Compound  Space group  System  Method  Remark  Activation energy of diffusion at a fixed vacancy concentration [eV]
dinickel silicide  Pnma  vacancy-mediated Sn diffusion, Ni-substitutional, in a pair with V_Ni, axes chosen so that c > a > b  optB86b-vdW on r2SCAN geometries  the same calculation in r2SCAN missed its lab check; an upper bound  0.85